We ran ωB97M-V/SMD//B3LYP-D4 on TS-1 of the aqueous oxidation of the In–As bond of In(OH)$_{2}$(H$_{2}$O)–AsH$_{2}$ (cluster representing InAs) by H$_{2}$O$_{2}$ (6 further explicit waters, etchant at 1 mol/L, multistep oxidation; at this point: In-O forms and 2 H transfers) and found that its In–As(leaving group) Wiberg bond index is 0.90, its partial charge on the central In from IAO population analysis is 1.27 e, its IAO atomic charge on the departing As atom is -0.21 e and its In-O Wiberg bond order (forming bond) is 0.19.

When the intermediate that forms as the OH⁻ ion splits the In–As bond of an aqueous In(OH)$_{2}$(H$_{2}$O)-AsH$_{2}$ cluster used to model InAs (2 further explicit waters, etchant at 1 mol/L, hydrolysis; at this point: with the bond broken and no new group other than water on the metal) is calculated with ωB97M-V/SMD//B3LYP-D4, the In–As(leaving group) Wiberg bond index is 0.06, the partial charge on the central In from IAO population analysis is 1.57 e and the IAO atomic charge on the departing As atom is -0.65 e.